Task: estimate the MACE-MPA-0+D3(BJ) (machine-learned potential) result for aluminum orthotantalate [Cmc21].
Answer: ΔH_f -2.90 eV per atom

Task: estimate the DFT (LDA) result for Cd3Ni3S4 [Pm] (remark: doubtful: it includes the strain energy of another functional's geometry).
Answer: ΔH_f -0.38 eV per atom

Q: What does LAK give for SbB3O6 [C2]?
A: The ΔH_f is -2.35 eV per atom.

Q: What does DFT-PBEsol give for BiCuPI [R3m]?
A: The ΔH_f is -0.10 eV per atom.

Q: What does DFT-PBE give for CuIr2FeTi4 [R-3m] (remark: doubtful: it includes the strain energy of another functional's geometry)?
A: The ΔH_f is -0.58 eV per atom.

Q: What does DFT (r2SCAN) give for ordered Zr0.75Ti0.25O2 [Amm2]?
A: The ΔH_f is -3.56 eV per atom.

Task: estimate the PW91 result for Cu2La [P6/mmm].
Answer: ΔH_f -0.25 eV per atom

Q: What does SCAN give for PbMoCSn [P3m1] (remark: doubtful: it includes the strain energy of another functional's geometry)?
A: The ΔH_f is 0.96 eV per atom.

Q: What does DFT (LDA) give for Mg2PbBiBr3 [P4/mmm]?
A: The ΔH_f is -0.92 eV per atom.

Task: estimate the DFT (r2SCAN) result for rosiaite-type calcium metaantimonate.
Answer: ΔH_f -2.14 eV per atom

Task: estimate the DFT (r2SCAN) result for GST225 [Cm] (remark: doubtful: it includes the strain energy of another functional's geometry).
Answer: ΔH_f -0.04 eV per atom
In experiments on Ge2Sb2Te5 (layered tetradymite-like, P-3m1), the formation enthalpy is -96.16 kJ/mol (298 K, silver-saturated, extrapolated from 455-505 K, EMF of galvanic cells).

Q: What does DFT-PBE give for Cr2CN [R-3m] (ferromagnetic)?
A: The ΔH_f is -0.10 eV per atom.